First-principles data

H4PbSe (space group Cmcm) | r²SCAN+rVV10 | mean Pb Bader volume 30.1 Å3 | mean H Bader volume 9.0 Å3 | mean Se Bader volume 34.9 Å3
C14H12N2O4Pb (space group P-1) | r²SCAN+rVV10 | mean N Bader volume 15.7 Å3 | mean H Bader volume 5.6 Å3 | mean Pb Bader volume 23.1 Å3 | mean C Bader volume 9.4 Å3 | mean O Bader volume 15.9 Å3
Ni4Pt3Zn (space group C2) | r²SCAN | mean Ni Bader volume 10.5 Å3 | mean Pt Bader volume 16.9 Å3 | mean Zn Bader volume 10.1 Å3
GeP2Ru3Sc3 (space group P-62m) | r²SCAN | mean Sc Bader volume 10.0 Å3 | mean Ru Bader volume 18.5 Å3 | mean Ge Bader volume 14.0 Å3 | mean P Bader volume 19.4 Å3
C34H30N4O12 (space group P-1) | r²SCAN+rVV10 | mean C Bader volume 9.5 Å3 | mean H Bader volume 4.5 Å3 | mean O Bader volume 18.0 Å3 | mean N Bader volume 14.4 Å3
S8Sc5Y3 (space group R-3m) | r²SCAN | mean Y Bader volume 14.7 Å3 | mean Sc Bader volume 11.1 Å3 | mean S Bader volume 25.5 Å3
SrNb3O7N (space group Cm) | r²SCAN | mean Sr Bader volume 19.1 Å3 | mean Nb Bader volume 9.7 Å3 | mean O Bader volume 15.4 Å3 | mean N Bader volume 15.0 Å3
NpCoC2 (space group Amm2) | r²SCAN | mean Np Bader volume 18.2 Å3 | mean Co Bader volume 11.6 Å3 | mean C Bader volume 9.9 Å3
Ca2LuSbO6 (space group R-3) | r²SCAN | mean Ca Bader volume 12.3 Å3 | mean Lu Bader volume 11.6 Å3 | mean Sb Bader volume 8.7 Å3 | mean O Bader volume 14.3 Å3
Hf2N2Ti (space group Pnma) | r²SCAN | mean Hf Bader volume 14.3 Å3 | mean Ti Bader volume 12.6 Å3 | mean N Bader volume 11.9 Å3
Y6CrSi2S14 (space group P1) | r²SCAN | mean Y Bader volume 14.5 Å3 | mean Cr Bader volume 10.9 Å3 | mean Si Bader volume 5.3 Å3 | mean S Bader volume 26.3 Å3
Ga3InRh (space group P1) | r²SCAN | mean Rh Bader volume 19.4 Å3 | mean In Bader volume 22.8 Å3 | mean Ga Bader volume 18.2 Å3
Hf2Au2Al (space group Cmmm) | r²SCAN | mean Hf Bader volume 16.0 Å3 | mean Au Bader volume 23.0 Å3 | mean Al Bader volume 15.0 Å3
AlGd3O6 (space group Cmc21) | r²SCAN | mean Gd Bader volume 14.5 Å3 | mean Al Bader volume 3.7 Å3 | mean O Bader volume 14.9 Å3
AgSn3Sr2Zn4 (space group P-4m2) | r²SCAN | mean Sr Bader volume 20.2 Å3 | mean Ag Bader volume 24.4 Å3 | mean Zn Bader volume 19.2 Å3 | mean Sn Bader volume 30.3 Å3
Ga3La2Ni4 (space group Cmce) | r²SCAN | mean La Bader volume 20.5 Å3 | mean Ni Bader volume 15.2 Å3 | mean Ga Bader volume 16.3 Å3